Simulation summary

With HISS, we obtain for NbHfSe2Te2 (P3m1) a computed energy band gap of 0.00 eV.
With r2SCAN meta-GGA, we obtain for Ga2AgCuV4 (Pm) a computed energy band gap of 0.00 eV.
Calculations on SrAl2S4 (I422) (on the lattice of BaAl2S4) with r2SCAN meta-GGA yield a computed energy band gap of 4.20 eV.
Calculations on C2N2S (Pbca) (biaxial ε_∥ = +3%, (100) plane) with OFR2 yield a computed energy band gap of 3.85 eV.
With PBEsol+DMFT, we obtain for InTi7 (Cmmm) (at 3 GPa) a computed energy band gap of 0.00 eV.
With HSE06 hybrid DFT, we obtain for NbScSr2O6 (I4/m) a computed energy band gap of 4.51 eV.
Calculations on AlPdTcTi (F-43m) with r2SCAN meta-GGA yield a computed energy band gap of 0.00 eV.
Calculations on Hf8NiPd (P4/mmm) (+1% uniaxial strain along [110]) with r2SCAN meta-GGA yield a computed energy band gap of 0.00 eV.